| crystal | space group | case | method | remark | E_form [eV] |
|---|---|---|---|---|---|
| InGaAl₂O₆ | P1, No. 1 | V(O)⁰ center (next to 2 Ga and 1 In), 30-atom cell, from the pure elements | SevenNet-l3i5 (machine-learned potential) | - | 2.8 |
| ZrTiBr₃Cl₃ | P31m, No. 157 | V(Cl)⁰ center, 24-atom cell, from the pure elements | SevenNet-l3i5 (machine-learned potential) | doubtful: it includes the strain energy of another functional's geometry | 3.0 |
| GaAl₂PAs₂ | Cm, No. 8 | V(Al)⁰ center (next to 2 As and 2 P), 36-atom cell, from the pure elements | LDA | doubtful: it includes the strain energy of another functional's geometry | 4.7 |
| ScNi2 | Fd-3m | neutral N interstitial, 24-atom cell, Ni-rich | r²SCAN | - | -0.1 |
| Sn₅SiGe₆ | P31m, No. 157 | V(Ge)⁰ center (site 1 of 3), 36-atom cell, from the pure elements | r²SCAN | - | 2.2 |
| Sr3Zn4Sb4 | C2/m | neutral Sb vacancy (6-fold site), 33-atom cell, from the pure elements | PET-OMAD-S (machine-learned potential) | - | -0.2 |
| alumotantite (AlTaO₄) | - | Hᵢ⁰ center, 48-atom cell, from the pure elements | MACE-MPA-0+D3(BJ) (machine-learned potential) | - | -1.2 |
| CoNi3Si8 | Pmmm | neutral Co interstitial, 24-atom cell, from the pure elements | GGA-PBEsol | - | -0.1 |
| InAlS₃ | P6₃/mmc, No. 194 | V(S)⁰ center (4-fold site), 30-atom cell, from the pure elements | MACE-MPA-0 (machine-learned potential) | - | 1.7 |
| WMo₃S₈ | Pmm2, No. 25 | V(S)⁰ center (site 4 of 4), 24-atom cell, from the pure elements | SevenNet-0 (machine-learned potential) | doubtful: it includes the strain energy of another functional's geometry | 2.5 |
| Sc₂Ge₂Te₅ | P-3m1, No. 164 | V(Sc)⁰ center, 36-atom cell, from the pure elements | rev-vdW-DF2 | - | 4.2 |
| Ti₂TaNbAl₁₂ | Pmmm, No. 47 | V(Al)⁰ center (site 6 of 6), 32-atom cell, from the pure elements | r²SCAN | - | 3.0 |
| In₂SbAs | P-4m2, No. 115 | Asᵢ⁰ center, 32-atom cell, from the pure elements | SevenNet-l3i5 (machine-learned potential) | - | 1.5 |
| LiSbSe₂ | R-3m, No. 166 | V(Sb)⁰ center, 28-atom cell, from the pure elements | PBE+D3(BJ) | doubtful: it includes the strain energy of another functional's geometry | 2.0 |
| BN | I-4m2, No. 119 | B(N)⁰ center, under -2% of biaxial strain in the (001) plane, 32-atom cell, N-rich | LDA | doubtful: it includes the strain energy of another functional's geometry | 11.6 |
| Ge₅Si₃ | R3m, No. 160 | V(Si)⁰ center (site 3 of 3), 32-atom cell, Si-rich | GGA-PBEsol | doubtful | 2.2 |
| ZrTiSe4 | P2/m | neutral Zr-on-Ti antisite, 24-atom cell, from the pure elements | PET-OMat-S (machine-learned potential) | doubtful: it includes the strain energy of another functional's geometry | -0.5 |
| AgHgAsS₃ | Cc, No. 9 | V(S)⁰ center (next to 2 Ag, 1 As and 1 Hg), 36-atom cell, from the pure elements | PET-OMat-S+D3(BJ) (machine-learned potential) | - | 1.8 |
| SnSi4C5 | P3m1 | neutral C interstitial, 30-atom cell, from the pure elements | PET-OMat-S+D3(BJ) (machine-learned potential) | - | 4.6 |
| rhombohedral LaOF | - | V(F)⁰ center, 24-atom cell, from the pure elements | SevenNet-l3i5 (machine-learned potential) | - | 6.2 |
| NiCu3Al4 | Pmmm | neutral Cu vacancy (14-fold site), 32-atom cell, from the pure elements | GGA-PBEsol | - | 0.3 |
| PtPd₂NiSi₄ | Pm, No. 6 | V(Pd)⁰ center (next to 2 Pd, 2 Pt and 6 Si), 32-atom cell, from the pure elements | PET-MAD-S 1.6 (machine-learned potential) | - | 2.1 |
| Ge₂SbAsTe₅ | P3m1, No. 156 | Sbᵢ⁰ center, 36-atom cell, from the pure elements | rev-vdW-DF2 | - | 1.6 |
| Hf₂ZrTiO₈ | Cmmm, No. 65 | V(O)⁰ center (next to 2 Hf and 1 Zr), 24-atom cell, from the pure elements | MACE-MPA-0 (machine-learned potential) | - | 5.9 |